First-principles data

NaCdAs (No. 62) / the relaxation of a second structure type (r2SCAN) / DFT band gap in the half-Heusler structure 0.00 eV